Computed values

We ran r2SCAN+rVV10 on a full inhibitor layer of aniline (bound by aniline → aniline*) on amorphous Al2O3 with 7.2 F per nm² (1.11 nm² cell, 0.9 molecules per nm²) (remark: one more molecule would fit; one patch of a glass that a learned potential made; the slab has a lower form) and found that its mean interatomic distance of the N-Al bonds to the surface is 2.03 Å, its mean Bader charge summed over the atoms of a molecule's largest adsorbed fragment is 0.07 e and its change in the cell's dipole moment from the uninhibited surface (positive if its positive end points outward) is 0.44 e Å.